Task: estimate the r2SCAN+rVV10 result for the (0 0 1) facet of BaBe2As2 in #139.
Answer: surface energy 0.79 J/m2

Q: What does DFT-PBEsol give for TiW3 in #225?
A: The volumetric mass density is 16.05 g cm⁻³, the energy relative to competing phases is 24 meV per atom and the density of states at the Fermi level is 0.79 per eV per atom.

Q: What does DFT-r2SCAN give for CeHf7O16 in #2?
A: The volumetric mass density is 9.55 g cm⁻³, the energy relative to competing phases is 33 meV per atom and the E_coh per atom is 7.67 eV/atom.

Q: What does DFT-r2SCAN give for the (01-12) surface of Ga2V4O9 in P-3c1?
A: The molecular H2 adsorption energy (DFT, r2SCAN) is -0.32 eV.